Calculated properties

## Mn6MgInC2 (Fm-3m)
PBEsol results
remark: doubtful
Young's modulus (Hill average): 244.5 GPa
Poisson's ratio (Hill average): 0.267
longitudinal speed of sound in a polycrystal: 6.506 km/s